Simulation summary

Q: What does HSE06 hybrid DFT give for cadmium chromium sulfide thiospinel?
A: The calculated VBM–CBM gap is 2.0 eV.
Measurements on it find an optical gap of 1.57 eV (spinel, absorption edge).

Q: What does r2SCAN meta-GGA give for CuHg2InS4 (I-42m)?
A: The crystallographic density D<sub>x</sub> is 6.25 g/cm3, the E<sub>compound</sub> − E<sub>competing</sub> phases is 15 meV per atom, the energy of cohesion is 2.80 eV/atom and the total density of states (TDOS) at E<sub>F</sub> is 0.00 per eV per atom.

Q: What does r2SCAN meta-GGA give for half-Heusler YPdSb (F-43m)?
A: The crystallographic density D<sub>x</sub> is 7.40 g/cm3, the E<sub>compound</sub> − E<sub>competing</sub> phases is -140 meV per atom and the energy of cohesion is 4.83 eV/atom.

Task: estimate the r2SCAN meta-GGA result for orthorhombic Mn-Ir compound Mn<sub>2</sub>Ir (Cmcm, No. 63).
Answer: bulk modulus 157 GPa

Q: What does r2SCAN meta-GGA give for FeAlO3 (R-3)?
A: The phonon mean-free-path at a normalised accumulated thermal conductivity of 0.5 at 300 K (Peierls–Boltzmann equation, r²SCAN) is 50.5 nm and the r2SCAN BTE 4ph share of heat-carrying phonon scattering at T = 300 K is 4.5 %.

Q: What does r2SCAN meta-GGA give for Sm4PdO7 (P-1)?
A: The shear modulus of elasticity is 64 GPa and the Young modulus is 168 GPa.

Task: estimate the r2SCAN meta-GGA result for the (103) surface of YMn2Ge2 (I4/mmm).
Answer: E<sub>vac</sub> − E<sub>F</sub> 3.9 eV

Task: estimate the HSE06, on the structure from r2SCANh, of the electrons alone, at long wavelengths result for tetragonal magnesium mercury zinc sulfide (MgHgZn<sub>2</sub>S<sub>4</sub>) (I-4, No. 82).
Answer: refractive index from the HSE06 hybrid functional 2.287 and Δn (HSE06) 0.030